Q: What does HSE06 give for the (S_Si + Au_Si) complex in Si (charge 0, spin 1/2, about Cs symmetry, nucleus: Si with 3 Si at 2.32 to 2.34 Å and 1 Au at 2.35 Å, 2.35 Å from the atom with the most spin) (remark: the isotropic part lacks core polarization)?
A: The ²⁹Si principal hyperfine coupling constant (smallest in magnitude) is 22.3 MHz, the ²⁹Si principal hyperfine coupling constant (intermediate in magnitude) is 23.0 MHz and the ²⁹Si A-tensor eigenvalue of greatest magnitude is 24.6 MHz.

Task: estimate the HSE06 result for F on C's site next to Ga on Si's site in 4H-SiC in P63mc (4H polytype, charge +1, spin 1/2, on the hexagonal site of Si and the quasi-cubic site of C, about C1 symmetry, nucleus: Si with 4 C at 1.87 to 1.90 Å, 2.92 Å from the atom with the most spin) (remark: this charge is never the stable one; rough, as it's sensitive to the k-mesh; the isotropic part lacks core polarization).
Answer: ²⁹Si principal hyperfine coupling constant (smallest in magnitude) -36.6 MHz, ²⁹Si principal hyperfine coupling constant (intermediate in magnitude) -37.7 MHz and ²⁹Si A-tensor eigenvalue of greatest magnitude -42.5 MHz